mixed NH2- and H-terminated Si(100)-(2×1), one of each on every dimer, NH2 all on one side of the dimer row, reaction N-H* + Hf(NEtMe)4 → N-Hf(NEtMe)3* + HNEtMe (first ligand exchange), 1.18 nm² cell by ωB97M-V//r²SCAN+rVV10 (remark: r2SCAN+rVV10 missed its lab check on barriers; crowded by its periodic images) → Ea from the adsorbed state 0.49 eV, transition-state energy relative to the separated reactants -0.58 eV, barrier for the back reaction of the adsorbed products 0.71 eV
TiO2 in non-crystalline form, reaction Ti-O + H2 → Ti-H + H-O of one molecule with one Ti-O bond, at the bond with the lowest transition state found by r²SCAN on r²SCAN+rVV10 geometries (remark: barely checked against measurements; a learned potential made the glass; probably about 0.2 eV too low, to judge by coupled cluster on molecules; the search is unsure in glasses with a metal; reducing the cations instead may be far more favourable; the attacked bond doesn't fully break; includes the molecule's move from another atom, where it may react more easily) → Ea (from the molecule's lowest state next to the bond) 0.45 eV
clean strained Si(001)-(2×1), ε∥ = +1.5%, reaction As (second layer) + Si (top layer) → As (top layer) + Si (second layer) (direct exchange between the top two layers; the two bonded atoms swap places directly, with no adatom or vacancy to help), 2.44 nm² cell by rev-vdW-DF2//r²SCAN+rVV10 (remark: not checked against measurements; a bare dimer is flat rather than buckled in some state; its electronic state is in doubt; on this stretched face a flat dimer may be lower) → E_act 1.13 eV, reverse activation energy 1.79 eV
(2×1) phase of Cl-covered Si(001), reaction Ge2H6(g) + Cl* → GeH3* + GeH3Cl(g) (exchange with a surface group; the two bonds swap partners) at a surface Ge atom next to Si, 2.36 nm² cell by ωB97M-V//r²SCAN+rVV10 (remark: not checked against measurements; a lower path may exist) → Ea from the adsorbed state 2.13 eV, transition-state energy relative to the separated reactants 1.86 eV, barrier for the back reaction of the adsorbed products 2.33 eV
amorphous HfO2, reaction Hf-O + H2 → Hf-H + H-O of one molecule with one Hf-O bond, at the bond with the lowest transition state found by r²SCAN on r²SCAN+rVV10 geometries (remark: barely checked against measurements; a learned potential made the glass; probably about 0.2 eV too low, to judge by coupled cluster on molecules; the search is unsure in glasses with a metal; the attacked bond doesn't fully break; a higher saddle may lie on the way) → Ea (from the molecule's lowest state next to the bond) 0.65 eV
α-AlF3(01-12) with one added AlF3 unit, ligand transfer F* + Si(CH3)4 → CH3* + SiF(CH3)3, which hands CH3 to the added Al atom (originally bonded to 5 F), 1.92 nm² cell by RPBE//r²SCAN+rVV10 (remark: r2SCAN+rVV10 missed its lab check on barriers; a higher saddle may lie on the way; the barrier may be largely the molecule's release from another site) → Ea from the adsorbed state 1.30 eV, transition-state energy relative to the separated reactants 1.47 eV, ETS − E_products(ads) 1.66 eV
amorphous SiO2 with 4.1 OH per nm², reaction O-SiH2(NEt2)* → O-SiH2(NHEt)* + CH2=CH2 (alkene elimination; following O-H* + SiH2(NEt2)2 → O-SiH2(NEt2)* + HNEt2; the grafted Si is bonded to one O of the surface), 1.45 nm² cell by r²SCAN+rVV10 (remark: not checked against measurements; one patch of a glass that a learned potential made) → E_act 1.95 eV, barrier for the back reaction of the adsorbed products 0.98 eV
amorphous Al2O3 with 7.2 OH per 100 Å² of surface, reaction O-H* + PH3 → O-PH2* + H2, 1.11 nm² cell by r²SCAN+rVV10 (remark: this method missed its lab check on barriers; includes a surface proton's move; one patch of a glass that a learned potential made; other bonds change too; the slab has a lower form) → activation barrier relative to the adsorbed state 2.38 eV
fluorinated wurtzite ZnO(0001), with 5.6 bridging F per nm², etch step *ZnF + HCl(g) → *ZnF-Cl + H (on 1 F) (HCl splitting its H-Cl bond), at a site with one O that starts bonded to Zn at 1.94, Zn at 2.01, Zn at 2.04 and Zn at 2.05 Å, 1.08 nm² cell by r²SCAN+rVV10 (remark: not checked against measurements; no saddle was found; the polar slab has an unscreened field) → energy barrier measured from the path's initial state 0.00 eV
H-covered Ge(111), reaction PH3(g) + H* → PH2* + H2(g) (exchange with a surface group; the two bonds swap partners) at a surface Ge atom, 1.25 nm² cell by HSE06-D3(BJ)//r²SCAN+rVV10 (remark: not checked against measurements) → Ea from the adsorbed state 2.05 eV, transition-state energy relative to the separated reactants 1.83 eV, barrier for the back reaction of the adsorbed products 2.31 eV, max(Ej − Ei) over all states i and later states j of the reaction path, including the desorbed state 2.05 eV
Mo(110) (clean surface), reaction Et2S → C4H9S* + H* (by C-H scission; Et2S = diethyl sulfide), 1.12 nm² cell by RPBE//r²SCAN+rVV10 (remark: r2SCAN+rVV10 missed its lab check on barriers) → activation barrier relative to the adsorbed state 0.81 eV, transition-state energy relative to the separated reactants -0.16 eV
otherwise H-terminated 4H-SiC(000-1), reaction H(g) + F* → HF(g) (abstraction by a radical) at a surface C atom, a neighbouring C bears H, 0.98 nm² cell by RPBE//r²SCAN+rVV10 (remark: r2SCAN+rVV10 missed its lab check on barriers) → activation energy Ea measured from the adsorbed state 0.40 eV, transition-state energy relative to the separated reactants 0.46 eV, transition-state energy relative to the adsorbed products 2.50 eV, overall barrier Eb (biggest climb from any state to a downstream state, up to and including desorption) 0.46 eV
bare TiSi2 (C54) (001), reaction Ru(tmm)(CO)3 → Ru(tmm)(CO)2* + CO* (with further changes of bonds; Ru(tmm)(CO)3 = tricarbonyl(trimethylenemethane)ruthenium), 1.57 nm² cell by optB88-vdW//r²SCAN+rVV10 (remark: r2SCAN+rVV10 missed its lab check on barriers; a higher saddle may lie on the way; other bonds change too; the slab has a lower form) → activation barrier relative to the adsorbed state 0.46 eV, transition-state energy relative to the separated reactants -2.18 eV
H-covered GaN(000-1), reaction Al(CH3)3(g) + H* → Al(CH3)2* + CH4(g) (exchange with a surface group; the molecule's C atom bonds to the surface group's H atom, and the rest of the molecule stays on the surface) at a surface N atom, H on three top atoms in four, 1.05 nm² cell by RPBE//r²SCAN+rVV10 (remark: not checked against measurements) → Ea from the adsorbed state 1.28 eV, transition-state energy relative to the separated reactants 0.31 eV, barrier for the back reaction of the adsorbed products 1.21 eV
NiAl(110) with 1.1 Cl per square nanometre adsorbed on its terrace, etch step *AlCl2 + *Cl → AlCl3(g) (the Al is an adatom, and takes Cl from the terrace), 0.92 nm² cell by r²SCAN+rVV10 (remark: not checked against measurements; a higher saddle may lie on the way) → E_act 0.26 eV, ETS − E_products(ads) 0.12 eV, largest cumulative energy rise from any state to a later one on the reaction and desorption pathway 1.72 eV
otherwise uncovered Si(001)-2×1 surface, one P atom buried just below the reacting site, reaction H* + H* → H2(g) (recombinative desorption) at the two atoms of one dimer (Si-H and Si-H), 2.36 nm² cell by HSE06-D3(BJ)//r²SCAN+rVV10 (remark: r2SCAN+rVV10 missed its lab check on barriers; its electronic state is in doubt) → E_act 2.61 eV, barrier for the back reaction of the adsorbed products 0.57 eV
Ru(0001) (clean surface), reaction OctSH → C8H17S* + H* (by C-H scission; OctSH = 1-octanethiol), 1.57 nm² cell by r²SCAN+rVV10 (remark: this method missed its lab check on barriers; crowded by its periodic images) → activation barrier relative to the adsorbed state 0.70 eV
TiSi2O6 in non-crystalline form, reaction Ti-O + H2O → Ti-OH + H-O of one molecule with one Ti-O bond, at the bond with the lowest transition state found by rev-vdW-DF2 on r²SCAN+rVV10 geometries (remark: barely checked against measurements; a learned potential made the glass; probably about 0.2 eV too low, to judge by coupled cluster on molecules; the search is unsure in glasses with a metal) → Ea (from the molecule's lowest state next to the bond) 0.52 eV
MgAl2O4 in non-crystalline form, reaction Al-O + H2O → Al-OH + H-O of one molecule with one Al-O bond, at one 1.84 Å bond picked for a low transition state, with the attacked Al bonded to 5 O, and the leaving O to 2 Al and 1 Mg at angles of 94° and 141° to the bond by r²SCAN on r²SCAN+rVV10 geometries (remark: barely checked against measurements; a learned potential made the glass; other bonds change too; probably about 0.2 eV too low, to judge by coupled cluster on molecules; the search is unsure in glasses with a metal; includes the molecule's move from another atom, where it may react more easily; leaves out any barrier to the bond's final parting) → Ea (from the molecule's lowest state next to the bond) 0.52 eV
amorphous Ta2O5 with 4.7 OH per 100 Å² of surface, reaction HfCp(OMe)3 → HfC8H14O3(H)* (in which the surface's O-H bond parts, with what it took from the surface in brackets; HfCp(OMe)3 = (cyclopentadienyl)trimethoxohafnium), 1.27 nm² cell by rev-vdW-DF2//r²SCAN+rVV10 (remark: r2SCAN+rVV10 missed its lab check on barriers; from a constrained structure, not a true saddle; includes a rearrangement of the surface; one patch of a glass that a learned potential made; the slab has a lower form) → activation barrier relative to the adsorbed state -0.03 eV
otherwise clean Ge(001)-2×1, reaction H* + Cl* → HCl(g) (recombinative desorption) at the two atoms of one dimer (Ge-H and Sn-Cl), 2.56 nm² cell by RPBE//r²SCAN+rVV10 (remark: r2SCAN+rVV10 missed its lab check on barriers; the reference surface relaxed to a lower form) → E_act 1.41 eV, barrier for the back reaction of the adsorbed products 0.16 eV, max(Ej − Ei) over all states i and later states j of the reaction path, including the desorbed state 1.41 eV
clean Si(001)-2×1, reaction In (second layer) + Si (top layer) → In (top layer) + Si (second layer) (direct exchange between the top two layers; the two bonded atoms swap places directly, with no adatom or vacancy to help), 2.36 nm² cell by RPBE//r²SCAN+rVV10 (remark: not checked against measurements; the surface rearranged as it relaxed) → E_act 0.71 eV, reverse activation energy 1.37 eV
β-Si3N4(0001) terminated with 6.0 NH2 and 6.0 NH groups per nm², reaction N-H* + N-Hf(NEtMe)3* → (N)2Hf(NEtMe)2* + HNEtMe (later ligand exchange; following N-H* + Hf(NEtMe)4 → N-Hf(NEtMe)3* + HNEtMe; the grafted Hf is bonded to one NH and one NH2 of the surface), 1.50 nm² cell by r²SCAN+rVV10 (remark: this method missed its lab check on barriers) → E_act 0.63 eV, barrier for the back reaction of the adsorbed products 0.65 eV
AlN(10-10) with NH2 on every surface Al and H on every surface N, one per atom, reaction N-H* + AlMe2(OiPr) → N-AlMe(OiPr)* + CH4 (first ligand exchange), 0.93 nm² cell by rev-vdW-DF2//r²SCAN+rVV10 (remark: r2SCAN+rVV10 missed its lab check on barriers; a higher saddle may lie on the way; other bonds change too) → Ea from the adsorbed state 1.10 eV, transition-state energy relative to the separated reactants -0.40 eV, barrier for the back reaction of the adsorbed products 2.01 eV